Calculated properties

Formula  Case  Method  Remark  Net N growth per cycle (200 °C) [atoms/nm²]  Net Ti growth per cycle (200 °C) [atoms/nm²]
thermal ALD, film: TiN, starting surface: TiN(100), mixed N/Ti termination, pulse sequence: Ti(C6H6)2, (CH3)3CNH2  doses: 10 Pa for 2 s then 100 Pa for 10 s, with 5 s purges  a mean-field microkinetic model on rev-vdW-DF2 (worse than guessing on published processes)  this model missed its lab check; the model lacks some of a nitride's states, so a lack of growth may be false; growth from the precursor alone may be false; the model has no sink for the precursor's carbon, so any that stays limits growth; no growth of TiN, with solid C favoured; that may be false, as this functional puts deposition too far uphill; the lack of growth may be false, as a ligand can't leave in the model  0.00  0.00